HSE06 run on ordered In0.125Al0.875N (Cm), Nb substituting for Al, atomically ordered alloy, substitution at the 4b Wyckoff site, 4 neighbouring N atoms, average site–N distance 1.90 Å (remark: less sure for a partly filled d or f shell; the host's gap may be too narrow) finished: (2+/+) defect level above the top of the valence band = 2.56 eV, (2+/+) defect level below the bottom of the conduction band = 1.98 eV, (+/0) defect level above the top of the valence band = 3.40 eV, donor ionization energy (+/0) = 1.14 eV
r²SCAN run on corundum (alumina), Ga substituting for Al complexed with N substituting for O, lowest formation energy configuration for each q (remark: not checked against measurements) finished: acceptor ionization energy (0/−) = 2.00 eV, dε(0/-1)/dP, referenced to the VBM = 5 meV/GPa, d[EC − ε(0/-1)]/dP = 44 meV/GPa